At the DFT-HSE06 level, the (010) face of Sn$_2$BaTe$_3$ (P-1) (d$_{slab}$ = 14.0 Å) shows an E$_{vac}$ − E$_{VBM}$ of 5.6 eV. At the DFT-r2SCAN level, the (101) face of InCa$_4$Sb (P4/mmm) (d$_{slab}$ = 4.3 Å) shows an E$_{vac}$ − E$_{VBM}$ of 2.5 eV. At the DFT (LDA) level, the (010) face of Zn$_3$Mg$_3$S$_5$Se (Cm) (d$_{slab}$ = 11.8 Å) shows an E$_{vac}$ − E$_{VBM}$ of 6.1 eV. At the r2SCAN+D3(BJ) level, the (100) surface of CdHgZnS3 (P21) (6.0 Å film) shows an E$_{vac}$ − E$_{VBM}$ of 6.0 eV. According to r2SCAN+D3(BJ), an atomically thin sheet of Bi$_2$Sb$_2$S$_3$Te$_3$ (P2/m) (2 monolayers) has an E$_{vac}$ − E$_{VBM}$ of 5.2 eV. According to DFT-HSE06, the (010) face of HgCd$_3$MgTe$_5$ (Cm) (d$_{slab}$ = 9.2 Å) has an E$_{vac}$ − E$_{VBM}$ of 5.8 eV. According to DFT-r2SCAN, the (110) face of CdAg$_2$SiS$_2$Se$_2$ (Fmm2) (d$_{slab}$ = 11.3 Å) has an E$_{vac}$ − E$_{VBM}$ of 6.1 eV. At the DFT-r2SCAN level, a (010) surface slab of CaO$_3$ (~9 Å thick, outermost O replaced by S) shows an E$_{vac}$ − E$_{VBM}$ of 6.3 eV. According to DFT-r2SCAN, the (100) surface of InGa2As2Sb (Imm2) (8.4 Å film) has an E$_{vac}$ − E$_{VBM}$ of 4.9 eV. According to DFT (LDA), the (001) surface of Sc3InN4 (Pmmn) (12.7 Å film) has an E$_{vac}$ − E$_{VBM}$ of 4.6 eV. At the DFT-PBEsol level, the neutral Ra vacancy in a sheet of Ga$_2$RaBr$_6$ (36-atom supercell) shows an E$_{vac}$ − E$_{VBM}$ of 6.3 eV. According to DFT-PBEsol, the (100) surface of Ba2InO3Br (P4/nmm) (6.4 Å film) has an E$_{vac}$ − E$_{VBM}$ of 4.7 eV. At the DFT-r2SCAN level, the (11-20) face of InScS$_2$ (P6$_3$/mmc) (d$_{slab}$ = 5.5 Å) shows an E$_{vac}$ − E$_{VBM}$ of 4.5 eV. At the MS-B86bl level, the (010) surface of Ga2PSb (Cm) (10.2 Å film) shows an E$_{vac}$ − E$_{VBM}$ of 4.9 eV. According to SCAN, a sheet of HfZrTi2Se8 has an E$_{vac}$ − E$_{VBM}$ of 5.6 eV. At the DFT-PBEsol level, the (110) face of Na$_3$BrI$_2$ (I4/mmm) (d$_{slab}$ = 15.7 Å) shows an E$_{vac}$ − E$_{VBM}$ of 6.0 eV.